DFT results

## RbPt₂B₂ in Fddd
r²SCAN results
density of B p states at the Fermi level: 0.086 per eV per atom of any kind

## hexagonal rhenium diboride in P6₃/mmc
r²SCAN results
density of B p states at the Fermi level: 0.038 per eV per atom of any kind

## CaYRu₂B₄ in Pmn2₁
r²SCAN results
density of B p states at the Fermi level: 0.253 per eV per atom of any kind

## CsRbB11C in P4mm
r²SCAN results
density of B p states at the Fermi level: 0.148 per eV per atom of any kind

## LaOs₂B₂ in Fddd
r²SCAN results
density of B p states at the Fermi level: 0.044 per eV per atom of any kind

## ZrRe4B4 in P42/n
r²SCAN results
density of B p states at the Fermi level: 0.056 per eV per atom of any kind